| Formula | Space group | Case | Method | Remark | Result |
|---|---|---|---|---|---|
| alpha-SnO | P4/nmm | Ga on Sn's site next to Na on Sn's site | HSE06 | - | pair binding energy (Fermi level at the valence band maximum, energy cost of separating the pair) 0.35 eV; pair binding energy (Fermi level in the middle of the gap, energy cost of separating the pair) 0.13 eV; pair binding energy (Fermi level at the conduction band minimum, energy cost of separating the pair) -0.09 eV; pair binding energy (neutral defects, energy cost of separating the pair) 0.51 eV |
| AgBiS2 | R-3m | S on Bi's site | r2SCAN with HSE06 band edges | further charges may be stable | charge-state transition level (0/−1) referenced to the VBM 0.11 eV; charge-state transition level (0/−1) under the CBM 1.00 eV |
| ZnxCr1−xO (x = 0.75) | P6_3/mmc | statistically disordered mixed crystal | r2SCAN | - | V/N 11 Å^3/atom |
| hexagonal La2O3 | P-3m1 | Si on La's site next to Sr on La's site | HSE06 | the host may rearrange around Si_La–Sr_La(+2); the host may rearrange around Sr_La(+1) | pair binding energy (Fermi level at the host's own trapped hole's level, energy cost of separating the pair) 0.84 eV |
| K6Na3GaSb4 | P6_3/mmc | Ga on the Na site (GaNa) | r2SCAN+rVV10 with HSE06 band edges | further charges may be stable | unpaired electron number in the q = +2 state 0.00; unpaired electron number in the q = +1 state 1; unpaired electron number in the q = 0 state 0.00 |
| Ca3GeI8 | R-3m | - | r2SCAN+rVV10 | - | E_exfol 10.7 meV/Å^2; energy cost per atom of exfoliating a layer 60 meV atom⁻¹; exfoliation energy for a more favorable stacking order 11.0 meV/Å^2 |
| Cu2Mn3O8(110) slab | C2/m | O termination above O and Cu, from the bulk band edges | HSE06 | - | valence band maximum below the vacuum level 8.0 eV |
| cubic diamond (C) | - | Si–Mg defect pair (SiC–MgC) | HSE06 | - | charge-state transition level (+1/0) referenced to the VBM 0.14 eV; charge-state transition level (+1/0) under the CBM 5.16 eV; charge-state transition level (0/−1) referenced to the VBM 4.26 eV; charge-state transition level (0/−1) under the CBM 1.04 eV; charge-state transition level (−1/−2) referenced to the VBM 4.79 eV; charge-state transition level (−1/−2) under the CBM 0.51 eV |
| YScO3 | Ibca | F-for-O substitution (FO), Wyckoff site 16f, x = 0.11, y = 0.15, z = 0.87, optimal growth conditions for forming this defect | r2SCAN with HSE06 band edges | - | E_form at the VBM (q = +1) -4.17 eV; E_form at the VBM (q = 0) 0.43 eV; E_form at the VBM (q = -1) 5.71 eV |
| SrTiVO5(110) slab | C2/c | O termination above SrV | r2SCAN | - | sphere-integrated magnetic moment of the topmost vanadium atoms 0.05 μB |
| La4SiO8 | Pnma | F-for-O substitution (FO), 8d site (0.0, 0.51, 0.26) | HSE06 | - | charge-state transition level (+1/0) referenced to the VBM 5.05 eV; charge-state transition level (+1/0) under the CBM 0.65 eV; charge-state transition level (0/−1) referenced to the VBM 5.39 eV; charge-state transition level (0/−1) under the CBM 0.31 eV |
| ordered Cd0.5Zn0.5Se(100) slab | P-4m2 | CdSe termination above ZnSe, from the bulk band edges | HSE06 | - | valence band maximum below the vacuum level 6.1 eV |